First-principles data

AgAl₃ in Pmmn, orthorhombic, (100) surface plane, 7.3 Å film / r2SCAN / specific surface energy: 0.95 J m⁻²
PdZrWSe6 in Cm, sheet, 1 layer / HSE06+D3(BJ) / D(E) averaged from about 0.2 eV below to about 0.2 eV above E_F: 0.203 states/eV per atom
Si2CGe in Cmm2 / r2SCAN / D(E) averaged from about 0.4 eV below to about 0.4 eV above E_F: 0.044 states/eV per atom
Zr₄CuGa in P4/mcc, tetragonal / r2SCAN+rVV10 / computed band gap E_g: 0.00 eV
In₄AlSb₅ in I4̄m2, tetragonal, (100) surface plane, 4.6 Å film / BEEF-vdW / conduction band minimum below the vacuum level: 3.96 eV
chalcopyrite-type CuPN₂, aluminum substitutional on copper (Al_Cu), 1 in 8 / PET-OMAD-S (machine-learned potential) / substitution energy E_sub: -0.36 eV
Ta2Pd in Fmmm, (110) surface, 13.8 Å film / HSE06 / computed band gap E_g: 0.00 eV
Au₂ZnAl₂ in Pmmn, orthorhombic, (010) surface plane, 8.7 Å film / r2SCAN+D3(BJ) / computed band gap E_g: 0.00 eV